Calculated properties

Calculations on CaMn₃SiGe₃O₁₂ in R3̄, #148 with HSE (remark: not the ground state) yield a crystallographic density D_x of 5.572 g/cc, an average distance from each atom to its closest neighbor of 1.923 angstrom, a lattice parameter a of 10.27 angstrom, a length of lattice vector c of 6.294 angstrom and a ⟨d⟩ from the Mn site to its 4 NNs of 2.117 angstrom.

With WC, we obtain for CuIn2Bi in R3m (at 6 GPa) an electronic density of states near the Fermi level (within about 0.2 eV) of 0.406 states/eV per atom and a Fermi velocity averaged over the Fermi surface of 9.634 10⁵ m/s.

With PET-OMat-S (machine-learned potential), we obtain for Au₆Cu₂Zn in Fmmm, #69 a K_0 of 128 GPa.

Calculations on Nb₉S₈ in P1, #1 with PET-OMat-S (machine-learned potential) yield a lowest optical phonon frequency at Γ (imaginary shown as negative) of 114.3 cm^-1.